Relaxed structures from a DFT study of Al(CH3CH(CH2)CH3)2(CH3O) adsorbed on Al-terminated D023-ZrAl3(110)

They can include metastable forms and reference structures, such as a clean host or a free molecule. Learned potentials proposed many of the starting structures, and made any amorphous part.

A slab (Al111C9H21OZr30), relaxed in rev-vdW-DF2 with the first 80 atoms held:
172
Lattice="16.5987 0 0 -7.5872 14.7631 0 0 0 27.5" pbc="T T F"
Al 8.299 0 6
Al 15.389 0.738 6
Al 5.881 1.476 6
Al 12.971 2.215 6
Al 3.462 2.953 6
Al 10.552 3.691 6
Al 1.044 4.429 6
Al 8.134 5.167 6
Al -1.375 5.905 6
Al 5.715 6.643 6
Al -3.794 7.382 6
Al 3.296 8.12 6
Al 10.386 8.858 6
Al 0.878 9.596 6
Al 7.968 10.334 6
Al -1.541 11.072 6
Al 5.549 11.81 6
Al -3.959 12.549 6
Al 3.131 13.287 6
Al -6.378 14.025 6
Al 3.546 0.37 7.417
Zr 10.692 1.2 7.417
Zr 1.07 1.753 7.417
Al 8.216 2.583 7.417
Al -1.292 3.323 7.417
Zr 5.854 4.153 7.417
Zr 12.831 4.705 7.417
Al 3.379 5.535 7.417
Al 10.47 6.275 7.417
Zr 1.017 7.105 7.417
Zr 7.994 7.658 7.417
Al -1.458 8.488 7.417
Al 5.633 9.228 7.417
Zr -3.82 10.058 7.417
Zr 3.157 10.611 7.417
Al 10.303 11.441 7.417
Al 0.796 12.181 7.417
Zr 7.942 13.011 7.417
Zr -1.68 13.563 7.417
Al 5.466 14.393 7.417
Al 8.299 0 8.834
Al 15.389 0.738 8.834
Al 5.881 1.476 8.834
Al 12.971 2.215 8.834
Al 3.462 2.953 8.834
Al 10.552 3.691 8.834
Al 1.044 4.429 8.834
Al 8.134 5.167 8.834
Al -1.375 5.905 8.834
Al 5.715 6.643 8.834
Al -3.794 7.382 8.834
Al 3.296 8.12 8.834
Al 10.386 8.858 8.834
Al 0.878 9.596 8.834
Al 7.968 10.334 8.834
Al -1.541 11.072 8.834
Al 5.549 11.81 8.834
Al -3.959 12.549 8.834
Al 3.131 13.287 8.834
Al -6.378 14.025 8.834
Zr 3.488 0.276 10.25
Al 10.634 1.106 10.25
Al 1.127 1.846 10.25
Zr 8.273 2.676 10.25
Zr -1.349 3.229 10.25
Al 5.797 4.059 10.25
Al 12.889 4.799 10.25
Zr 3.436 5.629 10.25
Zr 10.413 6.182 10.25
Al 0.96 7.012 10.25
Al 8.051 7.752 10.25
Zr -1.401 8.582 10.25
Zr 5.576 9.134 10.25
Al -3.877 9.964 10.25
Al 3.214 10.704 10.25
Zr 10.36 11.534 10.25
Zr 0.738 12.087 10.25
Al 7.885 12.917 10.25
Al -1.623 13.657 10.25
Zr 5.523 14.487 10.25
Al 8.301 -0.001 11.584
Al 5.883 1.473 11.585
Al 3.468 2.951 11.582
Al 1.046 4.427 11.581
Al -1.375 5.912 11.575
Al 12.798 7.385 11.554
Al 10.393 8.849 11.631
Al 7.976 10.327 11.573
Al 5.546 11.811 11.577
Al 3.127 13.288 11.583
Al 15.363 0.757 11.718
Al 12.982 2.206 11.718
Al 10.534 3.703 11.725
Al 8.152 5.16 11.726
Al 5.701 6.649 11.72
Al 3.318 8.108 11.72
Al 0.869 9.605 11.718
Al -1.528 11.062 11.711
Al -3.987 12.562 11.743
Al -6.389 14.031 11.668
Zr 1.077 1.769 13.044
Zr 1.027 7.086 13.047
Zr 3.168 10.619 13.049
Zr 7.916 13 13.03
Zr 10.681 1.193 13.053
Zr 5.853 4.135 13.056
Zr 12.842 4.718 13.051
Zr 7.996 7.675 13.058
Zr -3.807 10.038 13.091
Zr -1.674 13.548 13.055
Al -1.361 8.569 13.346
Al 3.483 0.242 13.402
Al 8.262 2.657 13.412
Al -1.341 3.239 13.411
Al 3.433 5.604 13.413
Al 10.44 6.248 13.407
Al 5.576 9.147 13.407
Al 10.362 11.535 13.391
Al 0.773 12.112 13.362
Al 5.504 14.473 13.401
Al 5.868 1.452 14.237
Al 3.469 2.94 14.23
Al 1.049 4.421 14.231
Al -1.348 5.891 14.221
Al -3.722 7.349 14.16
Al 7.93 10.349 14.207
Al 5.539 11.816 14.227
Al 3.13 13.288 14.235
Al 0.7 14.755 14.234
Al 10.29 8.9 14.393
Al -6.444 14.051 14.446
Al 15.363 0.744 14.549
Al -1.477 11.082 14.52
Al 12.973 2.21 14.553
Al 10.542 3.71 14.56
Al 8.161 5.168 14.559
Al 5.709 6.648 14.557
Al 3.308 8.108 14.558
Al 0.884 9.602 14.552
Al -3.911 12.524 14.84
Al -3.964 9.658 15.877
O 10.869 9.105 16.179
H -1.577 7.992 16.574
H 9.866 12.437 16.582
C -3.937 12.971 16.831
H -3.995 14.078 16.878
H 12.827 6.857 17.125
H -2.907 12.727 17.155
H 9.536 7.964 17.297
C 10.095 8.908 17.377
C -2.868 9.452 17.525
H 9.386 9.741 17.506
C -2.047 8.147 17.569
H -2.18 10.319 17.557
C -6.376 12.813 17.557
H -6.456 13.915 17.555
H -2.389 5.997 17.83
H -4.908 11.275 17.766
C -4.937 12.38 17.836
C -2.949 6.945 17.857
H 10.772 8.862 18.241
H 9.526 12.436 18.324
H -0.226 9.056 18.358
H -3.475 9.528 18.448
H -0.319 7.293 18.608
C -0.909 8.224 18.591
H -3.405 7.04 18.858
C -4.542 12.742 19.273
H -4.563 13.836 19.41
H -3.524 12.394 19.503
H -1.31 8.391 19.604
H -5.232 12.296 20.008

A slab (Al111C9H21OZr30), relaxed in rev-vdW-DF2 with the first 80 atoms held:
172
Lattice="16.5987 0 0 -7.5872 14.7631 0 0 0 27.5" pbc="T T F"
Al 8.299 0 6
Al 15.389 0.738 6
Al 5.881 1.476 6
Al 12.971 2.215 6
Al 3.462 2.953 6
Al 10.552 3.691 6
Al 1.044 4.429 6
Al 8.134 5.167 6
Al -1.375 5.905 6
Al 5.715 6.643 6
Al -3.794 7.382 6
Al 3.296 8.12 6
Al 10.386 8.858 6
Al 0.878 9.596 6
Al 7.968 10.334 6
Al -1.541 11.072 6
Al 5.549 11.81 6
Al -3.959 12.549 6
Al 3.131 13.287 6
Al -6.378 14.025 6
Al 3.546 0.37 7.417
Zr 10.692 1.2 7.417
Zr 1.07 1.753 7.417
Al 8.216 2.583 7.417
Al -1.292 3.323 7.417
Zr 5.854 4.153 7.417
Zr 12.831 4.705 7.417
Al 3.379 5.535 7.417
Al 10.47 6.275 7.417
Zr 1.017 7.105 7.417
Zr 7.994 7.658 7.417
Al -1.458 8.488 7.417
Al 5.633 9.228 7.417
Zr -3.82 10.058 7.417
Zr 3.157 10.611 7.417
Al 10.303 11.441 7.417
Al 0.796 12.181 7.417
Zr 7.942 13.011 7.417
Zr -1.68 13.563 7.417
Al 5.466 14.393 7.417
Al 8.299 0 8.834
Al 15.389 0.738 8.834
Al 5.881 1.476 8.834
Al 12.971 2.215 8.834
Al 3.462 2.953 8.834
Al 10.552 3.691 8.834
Al 1.044 4.429 8.834
Al 8.134 5.167 8.834
Al -1.375 5.905 8.834
Al 5.715 6.643 8.834
Al -3.794 7.382 8.834
Al 3.296 8.12 8.834
Al 10.386 8.858 8.834
Al 0.878 9.596 8.834
Al 7.968 10.334 8.834
Al -1.541 11.072 8.834
Al 5.549 11.81 8.834
Al -3.959 12.549 8.834
Al 3.131 13.287 8.834
Al -6.378 14.025 8.834
Zr 3.488 0.276 10.25
Al 10.634 1.106 10.25
Al 1.127 1.846 10.25
Zr 8.273 2.676 10.25
Zr -1.349 3.229 10.25
Al 5.797 4.059 10.25
Al 12.889 4.799 10.25
Zr 3.436 5.629 10.25
Zr 10.413 6.182 10.25
Al 0.96 7.012 10.25
Al 8.051 7.752 10.25
Zr -1.401 8.582 10.25
Zr 5.576 9.134 10.25
Al -3.877 9.964 10.25
Al 3.214 10.704 10.25
Zr 10.36 11.534 10.25
Zr 0.738 12.087 10.25
Al 7.885 12.917 10.25
Al -1.623 13.657 10.25
Zr 5.523 14.487 10.25
Al 7.972 10.336 11.544
Al 8.299 0.003 11.582
Al 5.881 1.478 11.582
Al 3.466 2.949 11.582
Al 1.046 4.426 11.578
Al -1.377 5.914 11.564
Al 12.799 7.382 11.605
Al 5.545 11.812 11.58
Al 3.127 13.289 11.582
Al 15.374 0.749 11.716
Al 12.984 2.202 11.715
Al 10.536 3.709 11.724
Al 8.153 5.164 11.72
Al 5.698 6.652 11.715
Al 3.313 8.111 11.717
Al 10.389 8.854 11.666
Al 0.863 9.605 11.718
Al -1.531 11.059 11.712
Al -3.98 12.551 11.719
Al -6.36 14.013 11.72
Zr 1.083 1.754 13.048
Zr 12.853 4.706 13.045
Zr 1.023 7.088 13.047
Zr 7.987 7.682 13.031
Zr 3.155 10.624 13.05
Zr 7.925 13.01 13.041
Zr 10.682 1.2 13.052
Zr 5.857 4.146 13.052
Zr -3.83 10.03 13.086
Zr -1.684 13.561 13.059
Al -1.416 8.518 13.339
Al 3.502 0.306 13.379
Al 8.274 2.683 13.426
Al -1.332 3.217 13.402
Al 3.438 5.614 13.414
Al 10.476 6.301 13.371
Al 5.564 9.145 13.408
Al 10.318 11.486 13.371
Al 0.751 12.103 13.405
Al 5.507 14.478 13.407
Al 8.299 0.005 14.233
Al 5.889 1.478 14.234
Al 3.471 2.95 14.232
Al 1.062 4.413 14.224
Al -1.325 5.84 14.195
Al 7.907 10.353 14.167
Al 5.535 11.822 14.226
Al 3.125 13.292 14.233
Al -3.696 7.282 14.35
Al 10.308 8.915 14.535
Al 0.856 9.592 14.545
Al -1.537 11.063 14.537
Al -3.971 12.58 14.544
Al 15.382 0.736 14.556
Al 12.98 2.213 14.554
Al 10.556 3.743 14.556
Al 8.181 5.208 14.553
Al 5.722 6.655 14.554
Al 3.302 8.116 14.556
Al -6.366 14.005 14.551
Al -3.893 9.612 15.909
O -3.592 7.788 16.15
H 8.057 9.486 16.445
H 9.868 7.613 16.614
C 10.072 8.702 16.586
H 9.677 11.438 16.611
H -1.719 11.425 16.979
C 8.889 9.475 17.19
H -2.652 6.321 17.285
H 12.152 6.284 17.315
C -3.563 6.94 17.309
H 10.922 8.837 17.283
H -1.304 8.987 17.353
C 9.263 10.926 17.497
C -3.604 10.57 17.631
H -4.215 11.493 17.592
H 8.389 11.503 17.836
C -2.135 10.943 17.9
H -3.557 7.562 18.214
H 8 7.754 18.196
C -1.277 9.709 18.186
H 10.025 10.965 18.292
C 8.332 8.776 18.434
H -0.224 9.984 18.35
H -3.994 9.998 18.495
H -2.569 12.892 18.78
H 7.475 9.327 18.853
C -2 11.98 19.017
H -1.636 9.194 19.093
H 9.107 8.708 19.216
H -0.948 12.265 19.179
H -2.392 11.574 19.965

A slab (Al111C9H21OZr30), relaxed in rev-vdW-DF2 with the first 80 atoms held:
172
Lattice="16.5987 0 0 -7.5872 14.7631 0 0 0 27.5" pbc="T T F"
Al 8.299 0 6
Al 15.389 0.738 6
Al 5.881 1.476 6
Al 12.971 2.215 6
Al 3.462 2.953 6
Al 10.552 3.691 6
Al 1.044 4.429 6
Al 8.134 5.167 6
Al -1.375 5.905 6
Al 5.715 6.643 6
Al -3.794 7.382 6
Al 3.296 8.12 6
Al 10.386 8.858 6
Al 0.878 9.596 6
Al 7.968 10.334 6
Al -1.541 11.072 6
Al 5.549 11.81 6
Al -3.959 12.549 6
Al 3.131 13.287 6
Al -6.378 14.025 6
Al 3.546 0.37 7.417
Zr 10.692 1.2 7.417
Zr 1.07 1.753 7.417
Al 8.216 2.583 7.417
Al -1.292 3.323 7.417
Zr 5.854 4.153 7.417
Zr 12.831 4.705 7.417
Al 3.379 5.535 7.417
Al 10.47 6.275 7.417
Zr 1.017 7.105 7.417
Zr 7.994 7.658 7.417
Al -1.458 8.488 7.417
Al 5.633 9.228 7.417
Zr -3.82 10.058 7.417
Zr 3.157 10.611 7.417
Al 10.303 11.441 7.417
Al 0.796 12.181 7.417
Zr 7.942 13.011 7.417
Zr -1.68 13.563 7.417
Al 5.466 14.393 7.417
Al 8.299 0 8.834
Al 15.389 0.738 8.834
Al 5.881 1.476 8.834
Al 12.971 2.215 8.834
Al 3.462 2.953 8.834
Al 10.552 3.691 8.834
Al 1.044 4.429 8.834
Al 8.134 5.167 8.834
Al -1.375 5.905 8.834
Al 5.715 6.643 8.834
Al -3.794 7.382 8.834
Al 3.296 8.12 8.834
Al 10.386 8.858 8.834
Al 0.878 9.596 8.834
Al 7.968 10.334 8.834
Al -1.541 11.072 8.834
Al 5.549 11.81 8.834
Al -3.959 12.549 8.834
Al 3.131 13.287 8.834
Al -6.378 14.025 8.834
Zr 3.488 0.276 10.25
Al 10.634 1.106 10.25
Al 1.127 1.846 10.25
Zr 8.273 2.676 10.25
Zr -1.349 3.229 10.25
Al 5.797 4.059 10.25
Al 12.889 4.799 10.25
Zr 3.436 5.629 10.25
Zr 10.413 6.182 10.25
Al 0.96 7.012 10.25
Al 8.051 7.752 10.25
Zr -1.401 8.582 10.25
Zr 5.576 9.134 10.25
Al -3.877 9.964 10.25
Al 3.214 10.704 10.25
Zr 10.36 11.534 10.25
Zr 0.738 12.087 10.25
Al 7.885 12.917 10.25
Al -1.623 13.657 10.25
Zr 5.523 14.487 10.25
Al 5.878 1.479 11.58
Al 3.459 2.956 11.565
Al 1.047 4.43 11.572
Al -1.369 5.903 11.583
Al 12.803 7.382 11.578
Al 10.383 8.854 11.582
Al 7.97 10.334 11.586
Al 5.551 11.81 11.585
Al 3.131 13.281 11.583
Al 0.713 14.762 11.578
Al 15.376 0.752 11.715
Al 12.959 2.22 11.677
Al 10.521 3.707 11.717
Al 8.144 5.16 11.72
Al 5.696 6.654 11.725
Al 3.314 8.108 11.725
Al 0.867 9.602 11.72
Al -1.514 11.055 11.718
Al -3.957 12.546 11.698
Al -6.361 14.02 11.713
Zr 10.666 1.186 13.041
Zr 12.825 4.737 13.035
Zr -3.819 10.03 13.04
Zr -1.654 13.57 13.039
Zr 1.064 1.746 13.102
Zr 5.842 4.138 13.052
Zr 1.012 7.09 13.056
Zr 7.996 7.671 13.054
Zr 3.168 10.618 13.054
Zr 7.948 13.019 13.065
Al 3.497 0.255 13.387
Al 8.255 2.661 13.409
Al -1.379 3.216 13.384
Al 3.416 5.596 13.416
Al 10.414 6.207 13.403
Al -1.408 8.559 13.409
Al 5.586 9.15 13.409
Al 10.363 11.515 13.425
Al 0.757 12.101 13.404
Al 5.52 14.495 13.42
Al 8.3 -0.001 14.232
Al 5.879 1.469 14.224
Al 3.464 2.923 14.202
Al 1.004 4.423 14.206
Al -1.382 5.898 14.23
Al 12.801 7.383 14.231
Al 10.384 8.86 14.231
Al 7.968 10.348 14.235
Al 5.556 11.822 14.233
Al 3.138 13.285 14.232
Al 12.894 2.264 14.442
Al 10.524 3.712 14.549
Al -1.517 11.058 14.549
Al -3.907 12.51 14.482
Al 8.134 5.165 14.555
Al 5.696 6.645 14.563
Al 3.312 8.106 14.562
Al 0.871 9.601 14.555
Al -6.351 13.959 14.624
Al 15.372 0.712 14.66
Al 0.807 1.508 16.116
H 3.219 3.476 16.425
O -6.202 14.512 16.407
H 14.252 1.244 16.494
C 15.313 1.281 16.832
H 3.765 1.121 17.047
H 7.898 13.279 16.956
H -1.204 2.354 17.109
H -4.718 13.349 17.283
H 6.255 13.739 17.435
C 1.511 2.734 17.521
C 2.992 3.128 17.468
H 0.89 3.65 17.458
C -5.709 13.767 17.527
H 4.978 2.25 17.693
C 3.921 1.949 17.758
H -6.399 12.943 17.766
C 7.308 13.731 17.768
C 15.359 0.388 18.09
H 2.685 5.189 18.118
H 4.37 4.626 18.268
C 3.316 4.323 18.369
H -5.61 14.429 18.398
H 16.397 0.334 18.465
H 1.29 2.304 18.519
H 7.374 13.079 18.653
H 3.744 1.562 18.776
H 13.456 1.076 18.896
C 14.51 1 19.211
H 3.133 4.066 19.426
H 14.858 2.011 19.469
H 14.548 0.382 20.122
